Relaxed structures from a DFT study of interstitial H in HfZrO4 (P21)

They can include metastable forms and reference structures, such as a clean host or a free molecule. Learned potentials proposed many of the starting structures, and made any amorphous part.

A periodic cell (HHf16O64Zr16, charge +1), relaxed in r2SCAN with forces of up to 0.59 eV/Å left:
97
Lattice="-0.0046 0 10.5321 10.0993 0 5.2652 -0.0023 10.1551 5.266" pbc="T T T"
O 2.138 0.715 1.92
Zr 1.024 2.511 2.404
O 2.929 3.155 3.238
O 0.152 1.256 3.848
O 5.212 1.286 3.85
O 0.185 6.347 3.87
O 0.232 3.799 4.018
O 7.891 0.744 4.547
O 2.862 5.794 4.546
O 2.853 0.73 4.571
Hf 3.916 2.512 5.163
Hf 1.17 5.086 5.426
O 2.204 3.275 5.896
O 7.223 3.254 5.944
O 2.198 8.358 5.959
O 9.875 1.27 6.447
O 4.865 1.259 6.466
O 4.851 6.34 6.462
O 4.871 3.798 6.687
O 2.159 0.711 7.178
O 7.198 0.691 7.187
O 2.155 5.779 7.171
O 7.207 5.782 7.18
Zr 1.168 2.541 7.709
Zr 6.247 2.538 7.743
Zr 1.173 7.619 7.732
Zr 6.233 7.623 7.728
Zr 3.867 5.09 8.061
Zr 8.911 5.102 8.06
Zr 3.847 10.144 8.062
O 2.877 3.244 8.584
O 7.957 3.25 8.599
O 2.885 8.313 8.609
O 7.942 8.314 8.608
O 0.17 1.274 9.109
O 5.212 1.273 9.117
O 0.185 6.347 9.13
O 5.234 6.352 9.132
O 0.194 3.811 9.302
O 5.236 3.81 9.339
O 0.189 8.879 9.337
O 5.244 8.891 9.322
O 2.839 0.725 9.817
O 7.875 0.752 9.827
O 2.85 5.813 9.829
O 7.898 5.809 9.832
Hf 3.853 2.528 10.319
Hf 8.921 2.539 10.354
Hf 3.874 7.623 10.353
Hf 8.933 7.621 10.359
Hf 6.207 0.008 10.7
Hf 1.175 5.071 10.685
Hf 6.225 5.077 10.694
Hf 1.174 10.146 10.693
Hf 6.23 10.149 10.686
O 2.167 3.243 11.23
O 7.228 3.273 11.216
O 2.201 8.354 11.234
O 7.258 8.364 11.227
O 4.82 1.279 11.729
O 9.898 1.267 11.712
O 4.851 6.358 11.736
O 9.895 6.353 11.733
O 9.911 3.812 11.9
O 4.869 8.885 11.924
O 9.917 8.89 11.93
O 4.812 3.799 11.966
O 2.159 5.766 12.447
O 7.193 0.711 12.451
O 7.193 5.783 12.451
Zr 6.243 2.541 12.993
H 3.49 2.843 13.019
Zr 1.182 7.615 12.994
Zr 6.244 7.643 12.99
Zr 8.919 5.098 13.322
Zr 3.912 5.205 13.321
Zr 3.857 10.143 13.321
Zr 8.888 10.131 13.334
O 7.929 3.261 13.86
O 2.904 8.29 13.869
O 7.944 8.309 13.882
O 5.26 6.384 14.408
O 5.191 3.83 14.601
O 0.194 8.888 14.591
O 5.239 8.899 14.598
O 7.904 5.803 15.1
Hf 8.902 2.548 15.588
Hf 3.88 7.626 15.643
Hf 8.924 7.608 15.642
Hf 6.222 5.07 15.964
Hf 1.168 10.149 15.958
O 7.247 8.367 16.496
O 9.911 6.343 16.999
O 9.854 3.815 17.148
O 4.857 8.883 17.197
O 9.917 8.88 17.201
Zr 8.91 10.152 18.581

A periodic cell (HHf16O64Zr16, charge -1), relaxed in r2SCAN with forces of up to 0.20 eV/Å left:
97
Lattice="-0.0046 0 10.5321 10.0993 0 5.2652 -0.0023 10.1551 5.266" pbc="T T T"
O 2.14 0.625 1.978
Zr 1.211 2.469 2.327
O 2.879 3.178 3.364
O 0.215 1.282 3.872
O 5.251 1.258 3.879
O 0.197 6.379 3.859
O 0.2 3.837 4.053
O 2.854 5.782 4.533
O 2.883 0.712 4.588
O 7.881 0.741 4.56
Hf 3.881 2.527 5.102
Hf 1.177 0.021 5.425
Hf 1.183 5.077 5.42
O 2.22 3.279 5.993
O 7.28 3.254 5.967
O 2.22 8.355 5.951
O 4.872 6.338 6.436
O 4.843 1.267 6.479
O 9.663 1.19 6.582
O 4.889 3.799 6.69
O 7.129 0.646 7.24
O 2.153 0.711 7.204
O 2.184 5.796 7.168
O 7.22 5.768 7.181
Zr 6.259 2.529 7.733
Zr 1.189 2.552 7.743
Zr 1.212 7.643 7.708
Zr 6.248 7.607 7.724
Zr 3.877 0.013 8.075
Zr 3.879 5.086 8.061
Zr 8.942 5.092 8.064
Zr 3.901 10.147 8.083
O 7.958 3.248 8.6
O 2.91 8.333 8.606
O 7.956 8.308 8.602
O 2.888 3.253 8.661
O 0.129 1.273 9.102
O 5.246 6.338 9.101
O 0.19 6.37 9.121
O 5.253 1.274 9.152
O 0.262 3.834 9.341
O 0.187 8.896 9.335
O 5.258 8.879 9.335
O 5.25 3.805 9.357
O 2.892 0.736 9.831
O 7.903 0.739 9.848
O 7.928 5.814 9.821
O 2.841 5.883 9.784
Hf 8.972 2.547 10.347
Hf 3.896 2.555 10.381
Hf 3.878 7.623 10.365
Hf 8.953 7.636 10.371
Hf 1.153 0.106 10.728
Hf 6.268 5.06 10.707
Hf 1.204 5.152 10.714
Hf 6.233 10.146 10.721
H 1.271 2.029 10.942
O 7.313 3.267 11.241
O 7.256 8.343 11.224
O 2.197 8.384 11.219
O 2.53 3.673 11.431
O 9.907 1.286 11.735
O 4.868 6.316 11.681
O 9.924 6.347 11.722
O 4.837 1.271 11.753
O 9.945 3.816 11.94
O 4.859 8.863 11.94
O 9.935 8.875 11.937
O 5.015 3.793 11.981
O 7.244 5.785 12.446
O 7.191 0.689 12.457
O 2.162 5.942 12.458
Zr 6.287 2.532 13.04
Zr 6.211 7.588 13
Zr 1.173 7.693 13.011
Zr 3.782 4.98 13.232
Zr 8.899 0.002 13.325
Zr 8.946 5.095 13.332
Zr 8.892 10.14 13.368
O 7.988 3.256 13.896
O 7.929 8.281 13.875
O 2.89 8.352 13.876
O 5.207 6.306 14.339
O 5.241 3.781 14.618
O 0.19 8.934 14.61
O 5.246 8.873 14.603
O 7.905 5.804 15.098
Hf 8.994 2.538 15.647
Hf 3.861 7.586 15.599
Hf 8.924 7.617 15.621
Hf 6.223 5.054 15.948
Hf 6.206 10.154 15.97
O 7.255 8.355 16.494
O 9.896 6.366 17.003
O 9.971 3.813 17.162
O 4.88 8.877 17.208
O 9.905 8.91 17.188
